Calculated properties

At the level of a mean-field microkinetic model on r²SCAN+rVV10//rev-vdW-DF2 (worse than guessing on published processes), thermal ALD of Ir on Ir(111) from Ir(CH2CHCH2)(CO)3, then CH3CH2OH (doses: 10 Pa for 2 s then 100 Pa for 10 s, with 5 s purges) (remark: this model missed its lab check; the model has no sink for the precursor's carbon, so any that stays limits growth; no growth of Ir, with solid C favoured; that may be false, as this functional puts deposition too far uphill) shows a net Ir growth per cycle (100 °C) of 0.00 atoms/nm².